Computed values

At the vdW-DF2 level, tetragonal Al2BaGe2(100) [I4/mmm] (8.5 Å thin film) shows a work function Φ of 4.04 eV. According to LDA, the point defect v(S)[0] (next to 2 Mo and 1 V) in a sheet of VMoS4 (36-atom simulation cell) has a work function Φ of 5.92 eV. At the LDA level, a (10-10) film of Mg3Ir2PdIn3 (about 13 Å thick (on the ordered crystal's own axes), with Al for the outermost In) shows a work function Φ of 3.87 eV. According to HISS, the (110) surface of CaY2Ru [P4/mmm] (4.8 Å film) has a work function Φ of 3.10 eV. At the rMGGAC level, a sheet of Ta3WSe8 [Cm] (1 layer) shows a work function Φ of 5.52 eV. At the r2SCAN level, tetragonal ordered Cd0.8Hg0.2O(001) [I4/m] (4.7 Å thin film) shows a work function Φ of 5.11 eV. According to HSE06, orthorhombic BiCuO3(100) [Pnma] (13.2 Å thin film) has a work function Φ of 5.08 eV. According to OFR2, orthorhombic ordered Hf0.5Zr0.5Zn2(100) [Immm] (8.5 Å thin film) has a work function Φ of 4.40 eV. At the HISS level, the (100) surface of Fe4Ni5 [I4/mmm] (11.3 Å film) (remark: doubtful) shows a work function Φ of 3.71 eV. According to r2SCAN, the (100) surface of In2AlSb3 [Pmmn] (10.0 Å film) has a work function Φ of 4.27 eV. At the r2SCAN+D3(BJ) level, the (010) surface of Y2PtGa2 [C2/m] (8.5 Å film) (remark: doubtful: the cells may differ in a second way, such as a distortion that only some of them made, so their differences needn't come from the stated change) shows a work function Φ of 3.81 eV. According to WC, the (11-20) surface of Ti2CuAl4 [R3m] (7.0 Å film) has a work function Φ of 3.53 eV. According to r2SCAN, orthorhombic Sn5In2(100) [Immm] (8.4 Å thin film) has a work function Φ of 4.09 eV. At the LDA level, monoclinic ordered MoP1.5As0.5(010) [Cm] (9.4 Å thin film) shows a work function Φ of 4.65 eV. At the r2SCAN level, a sheet of Pt4SSe4Te3 [Pm] (2 layers) (remark: doubtful) shows a work function Φ of 4.48 eV. At the HISS level, tetragonal ordered Zr0.8Ti0.2C(110) [I4/mmm] (9.2 Å thin film) shows a work function Φ of 4.12 eV. At the r2SCAN level, orthorhombic Cu5PtSc6(010) [Cmmm] (20.5 Å thin film) shows a work function Φ of 3.56 eV. According to SCAN+rVV10, the (001) surface of Hf2Ta2C3 [C2/m] (5.3 Å film) has a work function Φ of 3.96 eV. At the WC level, a (110)-cut slab of Au2Zr (roughly 10 angstroms thick) shows a work function Φ of 4.46 eV. At the EV93 level, tetragonal Nb2TiCN2(110) [I4/mmm] (6.5 Å thin film) shows a work function Φ of 2.54 eV. According to optB88-vdW, tetragonal CrPdO4(110) [I41md] (8.9 Å thin film) has a work function Φ of 6.45 eV. At the rev-vdW-DF2 level, the (100) surface of Ag2In3 [C2/m] (9.0 Å film) shows a work function Φ of 4.26 eV. At the TM level, rhombohedral AgPt2Mg4(10-11) [R-3m] (11.5 Å thin film) shows a work function Φ of 3.55 eV. According to r2SCAN+SOC, the (100) surface of SrCu2As2 [P4/nmm] (6.4 Å film) has a work function Φ of 4.10 eV.